Within HISS, the V_O–Si_Hf pair in monoclinic HfO2 (P2_1/c, no. 14) (O sublattice position coordinated by 3 Hf atoms, mean separation 2.08 Å, total spin magnetization 0 μB (charge state +2), 1 μB (charge state +1)) (remark: one charge is never the lowest (negative U); the host also self-traps holes; such values missed their lab check) is found to have a vertical emission energy if radiative (hole capture at charge +1) of 3.37 eV and a vertical photoionization energy (hole release from charge +2) of 6.31 eV.
F on O's site next to a vacancy of Ga in beta-Ga2O3 (C2/m) (on the Ga site with 4 O neighbours at a mean 1.84 Å and the O site with 3 Ga neighbours at a mean 1.91 Å, net spin 1 μB at charge -1 and 0 μB at charge -2, in a metastable form at charge -2) was studied in HSE06 (remark: the host also self-traps holes; such energies were too low in their lab check), where its vertical emission energy if radiative (hole capture at charge -2) equals 1.00 eV and its vertical photoionization energy (hole release from charge -1) equals 3.53 eV.
Within DD-r2SCAN, the V_N–Ga_Al pair in wurtzite AlN (M_tot = 1 μ_B at q = 0, M_tot = 0 μ_B at q = -1, metastable state at q = 0) (remark: a lower electronic state was found; such values missed their lab check) is found to have a vertical emission energy if radiative (electron capture at charge 0) of 0.72 eV, a vertical photoionization energy (electron release from charge -1) of 2.37 eV, a vertical emission energy if radiative (hole capture at charge -1) of 4.28 eV and a vertical photoionization energy (hole release from charge 0) of 5.93 eV.
Sb on Si's site next to interstitial Si in diamond cubic Si (Fd-3m) (net spin 1 μB at charge +2 and 0 μB at charge +1) was studied in HSE06 (remark: it has rearranged away from the named sites; the pair isn't bound at some charges; such energies were too low in their lab check), where its vertical emission energy if radiative (electron capture at charge +2) equals 0.67 eV, its vertical photoionization energy (electron release from charge +1) equals 1.05 eV, its vertical emission energy if radiative (hole capture at charge +1) equals 0.09 eV and its vertical photoionization energy (hole release from charge +2) equals 0.47 eV.
Within r2SCAN, the Zn_Ga–Cd_Ga pair in wurtzite GaN (P6_3mc, no. 186) (N↑ − N↓ equivalent to 2 μB at q = 0 and 1 μB at q = -1) (remark: depends on the cell's size; such energies were too low in their lab check) is found to have a vertical emission energy if radiative (electron capture at charge 0) of 1.98 eV, a vertical photoionization energy (electron release from charge -1) of 2.32 eV and a vertical photoionization energy (hole release from charge 0) of 0.38 eV.
The V_Ti defect in rutile TiO2 (P4_2/mnm, no. 136) (M_tot = 1 μ_B at q = -1, M_tot = 0 μ_B at q = -2, metastable state at q = -2) was studied in DD-r2SCAN (remark: one charge is never the lowest (negative U); depends on the cell's size; such values missed their lab check), where its vertical emission energy if radiative (electron capture at charge -1) equals 0.26 eV and its vertical photoionization energy (electron release from charge -2) equals 3.29 eV.